compound & space group & system & theory & HSE06+SOC band gap of the bands used (negative for band overlap) [eV] \\
\hline
CdAs2 & I4122 & temperature: 900, bands: hse06, doping: 19 & r²SCAN's bands fitted to HSE06's (with spin-orbit coupling) & 0.93 \\
CsTlBr3 & Fm-3m, no. 225 & - & r²SCAN's bands fitted to HSE06's (with spin-orbit coupling) & 0.68 \\
AgAt & F-43m & - & r²SCAN's bands fitted to HSE06's (with spin-orbit coupling) & 0.57 \\
WSi2 & Cccm & - & r²SCAN's bands fitted to HSE06's (with spin-orbit coupling) & -0.25 \\
CaCu2O2 & I4_1/amd, no. 141 & temperature: 600, bands: hse06, doping: 21 & r²SCAN's bands fitted to HSE06's (with spin-orbit coupling) & 2.73 \\
Ca2RuPdH6 & Fm-3m, no. 225 & temperature: 600, bands: hse06, doping: 21 & r²SCAN's bands fitted to HSE06's (with spin-orbit coupling) & 0.57 \\
BaSe2 & C2/c, no. 15 & temperature: 600, bands: hse06, doping: 19 & r²SCAN's bands fitted to HSE06's (with spin-orbit coupling) & 1.56 \\
ZnGa2SiN4 & I-4 & temperature: 300, bands: hse06, doping: 19 & r²SCAN's bands fitted to HSE06's (with spin-orbit coupling) & 3.72 \\
Hg2SeS & I-42d, no. 122 & temperature: 300, bands: hse06, doping: 20 & r²SCAN's bands fitted to HSE06's (with spin-orbit coupling) & 0.01 \\
Li3ScTi4Co2Ni3Ge5 & C2, no. 5 & temperature: 600, bands: hse06, doping: 21 & r²SCAN's bands fitted to HSE06's (with spin-orbit coupling) & 1.12 \\
RbNbSe3 & P2_12_12_1, no. 19 & temperature: 600, bands: hse06, doping: 19 & r²SCAN's bands fitted to HSE06's (with spin-orbit coupling) & 0.93 \\
CuAu3Ga2Al2Te8 & P-4, no. 81 & temperature: 900, bands: hse06, doping: 19 & r²SCAN's bands fitted to HSE06's (with spin-orbit coupling) & 0.76 \\
As2Te3 & P2_1/c, no. 14 & temperature: 300, bands: hse06, doping: 19 & r²SCAN's bands fitted to HSE06's (with spin-orbit coupling) & 1.06 \\
La5Ge3N & P6_3/mcm, no. 193 & temperature: 300, bands: hse06, doping: 20 & r²SCAN's bands fitted to HSE06's (with spin-orbit coupling) & -0.05 \\
KSbSe2 & C2/c, no. 15 & temperature: 600, bands: hse06, doping: 21 & r²SCAN's bands fitted to HSE06's (with spin-orbit coupling) & 1.84 \\
BaSrO2 & R-3m, no. 166 & temperature: 600, bands: hse06, doping: 21 & r²SCAN's bands fitted to HSE06's (with spin-orbit coupling) & 3.94 \\
KSbTe2 & R-3m, no. 166 & temperature: 600, bands: hse06, doping: 21 & r²SCAN's bands fitted to HSE06's (with spin-orbit coupling) & 1.03 \\
RbSn3Sb3 & Pnma, no. 62 & temperature: 900, bands: hse06, doping: 19 & r²SCAN's bands fitted to HSE06's (with spin-orbit coupling) & 0.82 \\
Ba2Sr4Ge3N4 & Ccce & temperature: 300, bands: hse06, doping: 20 & r²SCAN's bands fitted to HSE06's (with spin-orbit coupling) & 0.07 \\
SrSnSb2 & I-42d, no. 122 & temperature: 300, bands: hse06, doping: 20 & r²SCAN's bands fitted to HSE06's (with spin-orbit coupling) & 0.20 \\
Mg5ZnSb4 & P3m1 & temperature: 300, bands: hse06, doping: 19 & r²SCAN's bands fitted to HSE06's (with spin-orbit coupling) & 0.20 \\
LiCuO2 & C2/m, no. 12 & temperature: 600, bands: hse06, doping: 21 & r²SCAN's bands fitted to HSE06's (with spin-orbit coupling) & 2.32 \\
PtSeS & P3m1, no. 156 & temperature: 600, bands: hse06, doping: 20 & r²SCAN's bands fitted to HSE06's (with spin-orbit coupling) & 0.57 \\
NiHf2S4 & Cm, no. 8 & - & r²SCAN's bands fitted to HSE06's (with spin-orbit coupling) & 0.89 \\